Calculated properties

GFN1-xTB (tight binding) run on 14H-SiC (P3m1), uniaxial strain ε = +1.6% along [1-100] finished: calculated band gap = 2.12 eV [experimental value: unstrained SiC (4H, P63mc): band gap = 3.27 eV (298 K)]
LDA run on ScPb2TaO6 (Amm2) finished: calculated smallest direct gap = 2.779 eV
MACE-MPA-0+D3(BJ) (machine-learned potential) run on Ti3SrBa2O9 (Cmmm), uniaxial strain ε = -1.2% along [010] finished: energy relative to the unstrained cell = 1.641 meV/atom, uniaxial stress, positive in tension = -3.507 GPa
GW (G0W0@PBE) run on Rb3Cl2I (P-6m2), at the lattice parameters of K3Cl2I finished: calculated band gap = 5.85 eV